r2SCAN+rVV10 gives polar orthorhombic (Pca21) Hf0.5Zr0.5O2 with Ce on 12.5% of the cation sites (clamped to the polar phase's (111) plane at 0% biaxial strain, in its own lowest orientation, one quasi-random Hf14Zr14Ce4O64 cell) an effective coordination number of O of 3.4 and a mean bond length of O of 2.154 Å.